Calculated properties

* tetragonal LaAgCdF6 (space group #102): r2SCAN mean atomic volume 17.6 Å3/atom
* tetragonal Tl5Se2I (space group #140): r2SCAN+rVV10 mean atomic volume 31.8 Å3/atom
* monoclinic CuSbSe2 (copper antimony diselenide) (space group #6): r2SCAN+rVV10 elastic modulus c46 10.9 GPa
* monoclinic K2Si2S5 (space group #15): r2SCAN+rVV10 energy above the hull (EAH) 0.0 meV atom⁻¹, atomization energy per atom 4.15 eV per atom, volumetric mass density 2.14 g/cm³
* Y2SbSe (space group Pmmn): r2SCAN+rVV10 resistivity × MFP, worst axis 25.2 ×10⁻¹⁶ Ω m²
* monoclinic C10H14N2NiO6 (space group #4): r2SCAN+rVV10 Pugh's ratio B/G 1.89, compressional wave velocity 4.75 km/s, S-wave velocity V_S 2.65 km/s, Debye-averaged speed of sound 2.95 km/s, θ_D 412 K, lower limit of lattice thermal conductivity 1.2 W/(m K)
* rhombohedral Ag3Sc3AlSe8 (space group #166): r2SCAN minimum aluminum–selenium bond distance d_min 2.59 Å, minimum scandium–selenium bond distance d_min 2.68 Å, minimum silver–selenium bond distance d_min 2.82 Å
* orthorhombic NiCuAl (space group #63): r2SCAN average QTAIM charge of Ni -1.41 e, average QTAIM charge of Cu -0.44 e, average QTAIM charge of Al 1.85 e
* tetragonal SrCoIn6 (space group #123): r2SCAN minimum cobalt–indium bond distance d_min 2.73 Å, smallest indium–indium separation d_min 2.79 Å, minimum strontium–indium bond distance d_min 3.52 Å
* tetragonal Y3ZrZn4 (space group #123): r2SCAN formation enthalpy -0.35 eV per atom
* monoclinic BiIn2AlS6 (space group #15): r2SCAN+rVV10 shifted to the HSE06 gap long-wavelength index of refraction 2.59, electronic part of the relative permittivity (ε_el) 6.70, n at 589 nm 2.82, static electronic birefringence 0.132, birefringence value (Δn) at λ = 589 nm 0.188, direct-transition absorption onset at α = 1 × 10⁴ cm⁻¹ 2.80 eV
* cubic GeV4Te4S4 (space group #216): r2SCAN shifted to the HSE06 gap long-wavelength index of refraction 4.07, electronic part of the relative permittivity (ε_el) 16.6, n at 589 nm 3.74, direct-transition absorption onset at α = 1 × 10⁴ cm⁻¹ 0.37 eV, theoretical E_onset − E_g 0.10 eV, direct-transition absorption onset at α = 10 × 10⁴ cm⁻¹ 0.79 eV
* Na2PtBr6 (space group R-3): r2SCAN+rVV10 Br quadrupolar coupling constant C_Q (absolute value) 409 MHz, highest zero-field quadrupole resonance frequency of the Br nuclei 205 MHz
* orthorhombic ZrP2S6 (space group #43): r2SCAN+rVV10 electron effective mass 3.10 m0
* ZnGeSe2 (space group P3m1): r2SCAN+rVV10 electron effective mass 0.29 m0
* monoclinic Ba6Ag2P (space group #14): r2SCAN electric field gradient V_zz at Ag 4.84 ×10²¹ V/m², EFG asymmetry (Ag) 0.63, electric field gradient V_zz at P -0.69 ×10²¹ V/m², EFG asymmetry (P) 0.39
* monoclinic ordered K1.5Li0.5NpS3 (space group #12): r2SCAN+rVV10 abs(m_spin) on Np (SOC) 2.77 μB
* tetragonal Fr2MnCl5 (space group #107): r2SCAN+U+rVV10 abs(m_spin) on Mn (SOC) 3.72 μB, total spin magnetic moment with spin-orbit coupling 4.00 μB per formula unit
* triclinic ordered RbAsSe1.5S0.5 (space group #1): r2SCAN+rVV10 average QTAIM charge of Rb 0.82 e, average QTAIM charge of As 0.58 e, average QTAIM charge of Se -0.64 e, average QTAIM charge of S -0.88 e
* C18H17ClN2O2 (space group P-1): r2SCAN+rVV10 electric field gradient V_zz at Cl 34.4 ×10²¹ V/m², EFG asymmetry (Cl) 0.12, Cl quadrupolar coupling constant C_Q (absolute value) 67.9 MHz, highest zero-field quadrupole resonance frequency of the Cl nuclei 34.0 MHz
* tetragonal ordered BaIn3.5Ga0.5 (space group #115): r2SCAN resistivity × MFP, worst axis 48.9 ×10⁻¹⁶ Ω m²
* tetragonal CaRu4B4 (space group #86): r2SCAN smallest boron–boron separation d_min 1.78 Å, minimum ruthenium–boron bond distance d_min 2.13 Å, minimum calcium–boron bond distance d_min 2.90 Å
* Co2ZnAl (space group P4/mmm): r2SCAN mean atomic volume 11.5 Å3/atom
* cubic YZr3N4 (space group #221): r2SCAN minimum yttrium–nitrogen bond distance d_min 2.33 Å, minimum zirconium–nitrogen bond distance d_min 2.33 Å